Computed values

When a sheet of TaSnTe4 [P2/m] (1 layer) is calculated with DFT (PBEsol), the WF is 5.18 eV.